[DFT-HSE06] IrF5 in C2/c, (110) facet, F-terminated, with F and F beneath, from the bulk band edges: IP = 9.84 eV
[DFT-r2SCAN] NdCuW2O8 in P-1, (-111) facet, O-terminated, with O beneath: surface energy σ = 0.49 J m⁻²